In5GaP4Sb2 in Pmm2, (010) plane strained biaxially by -0.8%
functional: MACE-MPA-0 (machine-learned potential)
volume per atom: 28 Å^3/atom

infinite-layer SrCuO2 in P4/mmm
functional: PBEsol
volume per atom: 13 Å^3/atom

Zr5SSe4Te5 in P3m1
functional: r2SCAN+rVV10
volume per atom: 28 Å^3/atom

NbW2Pt2Al4 in C222, at 2 gigapascals
functional: r2SCAN
volume per atom: 15 Å^3/atom

Cs2NpI6 in Fm-3m
functional: r2SCAN
volume per atom: 48 Å^3/atom

IrTi4Al5 in P4/mmm
functional: PET-OMat-S (machine-learned potential)
volume per atom: 16 Å^3/atom

MgLa3O in Pm-3m, at 2 GPa
functional: PBEsol
volume per atom: 25 Å^3/atom

ScMn2B6 in Immm
functional: r2SCAN
volume per atom: 9 Å^3/atom

Cu4Zn2SiGeS8 in C2, +2% [010] uniaxial strain
functional: MACE-MPA-0 (machine-learned potential)
volume per atom: 19 Å^3/atom

RuCoPt2Al6 in P3m1
functional: HSE06
volume per atom: 15 Å^3/atom

PtTa2Te6 in C2/m, at 0.5 gigapascals
functional: rev-vdW-DF2
volume per atom: 27 Å^3/atom

ZrSn3S8 in Cm
functional: r2SCAN+D3(BJ)
volume per atom: 23 Å^3/atom